CuC10N2H6I4Cl2 (P-1, #2) by r2SCAN+rVV10 -> sizes of spin moments (with spin-orbit coupling, Cu) 0.57 μB, net spin moment (with spin-orbit coupling) 1.00 μB per formula unit
Rb2Se3O7 (P-1, #2) by DFT-r2SCAN -> hole mass (at 13° from [11−1]) 4.8 m_e, hole mass (at 22° from b) 13 m_e, hole mass (at 27° from the normal to the bc plane) 23 m_e